Calculated properties

DFT-r2SCAN run on TiAlN2 (I41/amd), I trapped at a vacancy of Al, I next to 6 N and 1 Ti, one Ti atom moved from its own site to a site of Al (remark: not checked against measurements; the small cell strains the interstitial, raising its energy; the lone vacancy reconstructs, with one Ti atom moved from its own site to a site of Al) finished: ZPE-uncorrected E_bind(I_i–vacancy) with attraction taken as positive = 4.02 eV, ZPE-corrected binding energy of interstitial iodine to the vacancy (positive for attraction) = 4.02 eV
DFT-r2SCAN run on amorphous In-Ga-Zn oxide (In:Ga:Zn = 1:4:1), Ga atom (bonded to 4 O; 2.54 Å from the defect) at an O vacancy holding two H (charge +2; as one H on metal and a hydroxyl; the missing O was bonded to 3 Ga; nearest metals Ga at 1.5 Å, Zn at 2.9 Å, Ga at 3.0 Å, Ga at 3.0 Å and Ga at 3.0 Å) (remark: such values missed their lab check; a learned potential made the glass; includes a lasting rearrangement of the glass) finished: ⁷¹Ga quadrupolar coupling constant C_Q = 33.0 MHz, η (EFG) = 0.79
ωB97X-D3(BJ) run on transition state of the gas-phase abstraction Cu(acac)2 + NH2 → Cu(CH3C(O)CHC(CH2)O)(acac) + NH3, triplet path; acac: acetylacetonate finished: magnitude of ν_imag = 1818 cm^-1, C–N distance for the extra bond between the two reactants = 2.56 angstrom, C–N Mayer BO (additional inter-reactant bond) = 0.13, Hirshfeld charge of the first reactant fragment = 0.03 e, excess of spin-up over spin-down electrons on the first reactant's atoms = 1.44
DFT-r2SCAN run on ML SnS (SnS structure), at +2% biaxial strain, in a form that is relaxed from a start with the two planes slid opposite ways, and the metals close together between the chalcogens, on the polar form's lattice (remark: not checked against measurements) finished: energy referenced to the polar state = 263.92 meV per 4-atom cell